DFT results

W3Mo5N8 (space group P-3m1), -3% biaxial strain in the (0001) plane | DFT (PBE) | DOS within ~0.4 eV of EF 0.381 states/eV per atom
Cr3SnN (space group R-3m, no. 166), -1% biaxial strain in the (11-20) plane | DFT (PBE) | average volume per atom 12.2 Å3/atom